Calculated properties

compound, symmetry, system, theory, result
tetragonal zirconium oxide sulfide, P4/nmm, "neutral vacancy on the oxygen sublattice, 24-atom supercell, elemental reference states", SevenNet-0 (machine-learned potential), defect formation energy 4.68 eV
Mg3ZrPt2 intermetallic, Pmc2_1, "(110) face, 11.2 Å thick film", r2SCAN meta-GGA, mean distance to the nearest neighbour 2.659 Å; distance between the film's outermost nuclei 10.00 Å; shortest distance between two atoms 2.561 Å
Mg3Y3Hg3Tl2In, Imm2, -, r2SCAN meta-GGA, density of states within about 0.4 eV of the Fermi level 0.307 states/eV per atom; energy of mixing from MgYHgTl and MgYHgIn in the F-43m structure -0.339 meV/atom
Ca3Sn intermetallic, P6_3/mmc, "(0001) face, 11.1 Å thick film", r2SCAN meta-GGA, calculated band gap 0.00 eV
titanium molybdenum tantalum silicide TiMo2TaSi4, Pmm2, -, DFT (PBEsol), density of states within about 0.4 eV of the Fermi level 0.480 states/eV per atom
Ca4In3 intermetallic, R-3, -, optPBE-vdW, density of states within about 0.4 eV of the Fermi level 0.553 states/eV per atom
titanium vanadium oxide TiVO4, Pmma, "(110) face, 7.9 Å thick film", HISS, net moment 0.17 μB per atom
indium copper cobalt antimonide In3Cu2Co2Sb3, P3m1, "gallium atom occupying a cobalt lattice site (next to 1 Cu, 1 In and 6 Sb), 1 in every 6 substituted", PET-OMat-S (machine-learned potential), substitution energy 0.26 eV